First-principles data

- Pt3Ag [I4/mmm], Mg substituting for Ag, 1 in 8: HSE06 hybrid DFT density of states within about 0.4 eV of the Fermi level 0.750 states/eV per atom
- HfZr₄In [P2/m]: DFT (PBEsol) bulk modulus 104 GPa
- AgCu₄Zn₅ [P4/mmm]: r2SCAN meta-GGA calculated band gap 0.0 eV
- rhombohedral barium bismuth oxide(101̄0) slab [R3̄], t_film = 5.3 Å: AM05 density of states within about 0.2 eV of the Fermi level 0.505 states/eV per atom
- FeSb₄ [C2], ruthenium incorporated on the iron sublattice, 1/6 substitution: r²SCAN+rVV10 substitution energy -1.1 eV
- MgZn₆O₇ [R3], neutral interstitial hydrogen atom, 28 atoms per supercell: r2SCAN meta-GGA calculated widest gap near the Fermi level 1.423 eV, calculated gap between filled and empty levels 0.000 eV
- FeSO4 [Pmn21], neutral O vacancy (site 1 of 3), 24-atom cell, from the pure elements: HSE06 hybrid DFT (remark: not the ground state) defect formation energy 2.6 eV
- Mg₅La₄Y(101) slab [P4/mmm], t_film = 11.4 Å: DFT (PBEsol) work function 3.0 eV
- TiMo3 [Fm-3m], (110) surface, 11.0 Å film: EAM (force field) surface energy 1.9 J/m2
- Hf₄MnRh₃(110) slab [P4/mmm], t_film = 11.4 Å: DFT (PBEsol) surface energy 2.0 J/m2
- Sr3CaAg4 [P4/mmm], Pb substituting for Ag, 1 in 16: SOGGA (remark: doubtful: it includes the strain energy of another functional's geometry) substitution energy -0.8 eV
- SnGe₈Si₃ [Cm], neutral germanium-on-silicon antisite defect (next to 3 Ge and 1 Si), 24 atoms per supercell: HSE06 hybrid DFT calculated widest gap near the Fermi level 0.698 eV, calculated gap between filled and empty levels 0.698 eV
- monoclinic hafnium dioxide(100) slab, t_film = 10.0 Å: HSE06 hybrid DFT ionization energy 8.3 eV
- LaRuNiAs₂(100) slab [P4/nmm], t_film = 6.4 Å: DFT (PBEsol) work function 4.0 eV
- Rh₄Pt(100) slab [I4/m], t_film = 9.0 Å: DFT-LDA (remark: doubtful: it includes the strain energy of another functional's geometry) surface energy 3.0 J/m2
- CaMnF₆(100) slab [C2/m], t_film = 7.8 Å: optPBE-vdW net moment 0.4 μB/atom